{"formula": "the reaction Al(CH3)I2* → Al(CH3)I* + I* on Mo(110)", "xc": "harmonic transition-state theory on optB88-vdW//rev-vdW-DF2", "remark": "the same calculation in rev-vdW-DF2 missed its lab check on barriers; an adsorbate has partly split; a pose with a barely broken bond is lower", "log10 k_b (s⁻¹ per site, unit coverages) at 300 °C": 9.2}
{"formula": "reaction Ni(CH3CH(CH2)NC(CH3)NCH(CH3)CH3)(iPr-amd)* → Ni(iPr-amd)* + CH3CH(CH2)NC(CH3)NCH(CH3)CH3* on Ni/Si-terminated NiSi(010) (axes b < a < c)", "case": "iPr-amd: N,N'-diisopropylacetamidinate", "xc": "harmonic transition-state theory on rev-vdW-DF2", "remark": "this method missed its lab check on barriers; no saddle, as the path falls straight to the products", "log10 k_b (s⁻¹ per site, unit coverages) at 300 °C": -3.7}
{"formula": "reaction Rh(EtCp)(cod)* → Rh(cyclo[CCH2CH2CHCHCH2CH2CH])(EtCp)* + H* on Rh(211)", "case": "cod: 1,5-cyclooctadiene", "xc": "harmonic transition-state theory on RPBE//rev-vdW-DF2", "remark": "an adsorbate's ring lies on the surface, and has nearly left its metal", "log10 k_b (s⁻¹ per site, unit coverages) at 300 °C": -3.7}
{"formula": "the reaction O3* → O2* + O* on Ru(0001) precovered with 2.9 C2H5 per nm²", "case": "1.02 nm² cell", "xc": "harmonic transition-state theory on optB88-vdW//rev-vdW-DF2", "remark": "the same calculation in rev-vdW-DF2 missed its lab check on clean surfaces' barriers; an adsorbed state may be short-lived; it may split as it lands; the layer rearranges into a higher form than its reference, and a lower one may exist; the search may have missed a lower arrangement of the layer; no saddle, as the path falls straight to the products; may be too fast, as any rise to the separated fragments isn't counted; a reactant or product has no intact minimum", "log10 k_b (s⁻¹ per site, unit coverages) at 300 °C": -15.7}
{"formula": "the reaction Si3H8* → SiH3SiHSiH3* + H* on Co/Si-terminated CoSi(100) precovered with 1.9 (Cp) per nm²", "case": "1.56 nm² cell", "xc": "harmonic transition-state theory on optB88-vdW//rev-vdW-DF2", "remark": "the same calculation in rev-vdW-DF2 missed its lab check on clean surfaces' barriers", "log10 k_b (s⁻¹ per site, unit coverages) at 300 °C": 6.4, "common logarithm of the reaction probability per surface collision from the gas phase at 300 °C, layer blocking not included": 0.0}
{"formula": "the reaction Mo(CO)5* → Mo(CO)4* + CO* on Mo/Si-terminated tetragonal MoSi2(110)", "xc": "harmonic transition-state theory on optB88-vdW//rev-vdW-DF2", "remark": "the same calculation in rev-vdW-DF2 missed its lab check on barriers; a ligand is bound by another atom than usual; the barrier may be far too high, as the path may not begin at the reactant's lowest pose; no saddle, as the path falls straight to the products", "log10 k_b (s⁻¹ per site, unit coverages) at 300 °C": 1.4}
{"formula": "the reaction H2* → 2 H* on Si-terminated tetragonal WSi2(112) precovered with 9.6 N per nm²", "case": "1.24 nm² cell", "xc": "harmonic transition-state theory on optB88-vdW//rev-vdW-DF2", "remark": "the same calculation in rev-vdW-DF2 missed its lab check on clean surfaces' barriers; the surface itself rearranges; the layer has a lower arrangement that the search missed; counts from the reactant's rearranged layer; the top may be too high, as its layer is in a higher form than the reactant's; may include a further rebuilding of the surface", "log10 k_b (s⁻¹ per site, unit coverages) at 300 °C": -24.5}
{"formula": "Al(C2H5)2I* → Al(C2H5)2* + I* step on the (101) face of Al/Cu-terminated θ-CuAl2", "xc": "harmonic transition-state theory on r²SCAN+rVV10//rev-vdW-DF2", "remark": "the same calculation in rev-vdW-DF2 missed its lab check on barriers; no saddle was found on the path", "log10 k_b (s⁻¹ per site, unit coverages) at 300 °C": 13.1, "log10 of the fraction of gas-phase collisions with the surface that lead to reaction at 300 °C": 0.0}